DFT results

When neutral V_K in Bi₂KMg₂Na in P4mm (24-atom cell) is calculated with DFT-r2SCAN, the average outward relaxation of the first-neighbor shell around the defect is -0.040 Å and the largest host-atom relaxation distance is 0.192 Å. When neutral Pd_Si in PdSi₂Zr₂ in Immm (35-atom cell) is calculated with DFT-r2SCAN, the average outward relaxation of the first-neighbor shell around the defect is 0.089 Å and the largest host-atom relaxation distance is 0.109 Å. When neutral Cd_Hg (next to 3 S and 1 Te) in CdHgSTe in R3m (32-atom cell) is calculated with DFT-r2SCAN, the average outward relaxation of the first-neighbor shell around the defect is -0.020 Å and the largest host-atom relaxation distance is 0.038 Å. We ran DFT-r2SCAN on neutral V_W (next to 6 Mo and 2 Nb) in Mo₅NbW₆ in Immm (24-atom cell) and found that its average outward relaxation of the first-neighbor shell around the defect is -0.030 Å and its largest host-atom relaxation distance is 0.098 Å. When neutral Sc_Cu (site 3 of 3) in Cu₅MgSc₆ in Cmmm (36-atom cell) is calculated with DFT-r2SCAN, the average outward relaxation of the first-neighbor shell around the defect is 0.160 Å and the largest host-atom relaxation distance is 0.237 Å. We ran DFT-r2SCAN on a neutral In vacancy (site 6 of 7) in In7AlP6As2 in R3m (48-atom cell) and found that its average outward relaxation of the first-neighbor shell around the defect is -0.347 Å and its largest host-atom relaxation distance is 0.380 Å. When neutral Al_Ni in AlNi₂V in P4/mmm (32-atom cell) is calculated with DFT-r2SCAN, the average outward relaxation of the first-neighbor shell around the defect is 0.046 Å and the largest host-atom relaxation distance is 0.107 Å. We ran DFT-r2SCAN on neutral V_Ru in KO₃Ru in R3̄ (70-atom cell) (remark: doubtful: the cells may differ in a second way, such as a distortion that only some of them made, so their differences needn't come from the stated change) and found that its average outward relaxation of the first-neighbor shell around the defect is 0.399 Å and its largest host-atom relaxation distance is 0.628 Å. When neutral V_Pu in plutonium(III) oxysulfide in P3̄m1 (30-atom cell) is calculated with DFT-PBEsol, the average outward relaxation of the first-neighbor shell around the defect is 0.227 Å and the largest host-atom relaxation distance is 0.269 Å. When neutral La_Au (site 2 of 3) in Au₆La in C2/c (28-atom cell) is calculated with DFT-r2SCAN, the average outward relaxation of the first-neighbor shell around the defect is 0.084 Å and the largest host-atom relaxation distance is 0.486 Å. We ran DFT-r2SCAN on neutral V_Ta (site 1 of 2) in LuO₈ScTa₂ in C2 (24-atom cell) and found that its average outward relaxation of the first-neighbor shell around the defect is 0.315 Å and its largest host-atom relaxation distance is 0.371 Å. When a neutral Mn-on-Sn antisite in ZnMn2SnO6 in R3 (40-atom cell) is calculated with DFT-r2SCAN, the average outward relaxation of the first-neighbor shell around the defect is -0.124 Å and the largest host-atom relaxation distance is 0.209 Å. We ran rVV10 on neutral Hf_Zr (site 2 of 2) in HfSe₈TaZr₂ in P2/m (24-atom cell) and found that its average outward relaxation of the first-neighbor shell around the defect is -0.017 Å and its largest host-atom relaxation distance is 0.017 Å. We ran DFT-r2SCAN on a neutral Ti vacancy (next to 6 Ga, 2 Ti and 4 Zn) in Ti5Zn2Ga5 in C2/m (36-atom cell) and found that its average outward relaxation of the first-neighbor shell around the defect is -0.059 Å and its largest host-atom relaxation distance is 0.167 Å. When neutral Hf_Ga (site 3 of 3) in Ga₂Hf in Cmmm (36-atom cell) is calculated with DFT-r2SCAN, the average outward relaxation of the first-neighbor shell around the defect is 0.018 Å and the largest host-atom relaxation distance is 0.122 Å. When neutral V_As (site 2 of 7) in Al₃As₇GaIn₃ in Imm2 (28-atom cell) is calculated with DFT-PBEsol, the average outward relaxation of the first-neighbor shell around the defect is -0.143 Å and the largest host-atom relaxation distance is 0.926 Å.